[SOGGA] zircon-type praseodymium chromate(V), (110) face, 7.7 Å thick: DOS within ~0.2 eV of EF = 1.302 states/eV per atom, spin polarisation in the vicinity of the Fermi level = 100 %, maximum local spin moment = 1.872 μB
[rVV10] Mo3Re2S10 [Cm], freestanding sheet, 2 monolayers: DOS within ~0.2 eV of EF = 0.327 states/eV per atom
[r2SCAN] Rh2CoAl [Fm-3m] (remark: doubtful: the run may have ended in a false, metastable or unconverged electronic or spin state): DOS within ~0.2 eV of EF = 0.972 states/eV per atom, average Fermi velocity = 1.654 10⁵ m/s, spin polarisation in the vicinity of the Fermi level = -80.34 %
[HSE06] La6CN2 [P-1]: DOS within ~0.2 eV of EF = 0.691 states/eV per atom
[HSE06] URuB4 [Cmmm], (010) face, 9.3 Å thick: DOS within ~0.2 eV of EF = 0.329 states/eV per atom
[BEEF-vdW] Ti5Co [P63/mmc], (10-10) face, 4.7 Å thick: DOS within ~0.2 eV of EF = 1.688 states/eV per atom
[PBEsol] Hf2TiN [Immm], (010) surface, 10.2 Å film: DOS within ~0.2 eV of EF = 0.725 states/eV per atom
[LDA] RhPt2Zn3 [P4/mmm]: DOS within ~0.2 eV of EF = 0.227 states/eV per atom
[rVV10] Hf2Ti2Se7Te [Pm], freestanding sheet, 1L: DOS within ~0.2 eV of EF = 0.311 states/eV per atom
[r2SCAN] ScZrInGa [P4mm]: DOS within ~0.2 eV of EF = 0.900 states/eV per atom
[r²SCAN+SOC] Cu3Au-type TiPt3: DOS within ~0.2 eV of EF = 0.349 states/eV per atom, average Fermi velocity = 2.674 10⁵ m/s
[PBEsol+D3] CaAl4 [I4/mmm], (100) face, 8.6 Å thick (remark: doubtful): DOS within ~0.2 eV of EF = 0.377 states/eV per atom